Crystal, Space group, Functional, Remark, Highest zone-center phonon [cm⁻¹]
SrCu2GeSe4, "Ama2, orthorhombic", DFT-r2SCAN, without LO-TO splitting, 280
Ba4TeSe3, Pmmm, r2SCAN+rVV10, without LO-TO splitting, 136
Rb3AlO3, "C2/m, monoclinic", DFT-r2SCAN, without LO-TO splitting, 743
Ca2MnSbO6, "P2_1/m, monoclinic", r2SCAN+U, without LO-TO splitting, 759
SnI2O6F2, P21, r2SCAN+rVV10, without LO-TO splitting, 841
La(HCO2)3, R3m, DFT-r2SCAN, without LO-TO splitting, 3022
Sr2MgMoO6, C2/m, DFT-r2SCAN, has imaginary modes; without LO-TO splitting, 823
BaCuScTe3, "Cmcm, orthorhombic", r2SCAN+rVV10, without LO-TO splitting, 216
VO2F, Cc, DFT-r2SCAN, without LO-TO splitting, 1047
K4SnTe2Se2, Pnma, r2SCAN+rVV10, without LO-TO splitting, 255
CuFeV4O12, "C2, monoclinic", r2SCAN+U, without LO-TO splitting, 944
Zn2SiS4, "I-42m, tetragonal", DFT-r2SCAN, without LO-TO splitting, 527